Simulation summary

When antipolar orthorhombic (Pbca) Hf0.5Zr0.5O2 with Sn on 6.25% of the cation sites (clamped to the polar phase's (111) plane at +2% biaxial strain, in its own lowest orientation, one quasi-random Hf15Zr15Sn2O64 cell) is calculated with r2SCAN+rVV10, the effective coordination number around Sn is 6.8, the mean bond length around Sn is 2.146 Å, the effective coordination number around Hf is 6.8, the mean bond length around Hf is 2.151 Å, the effective coordination number around Zr is 6.8 and the mean bond length around Zr is 2.164 Å.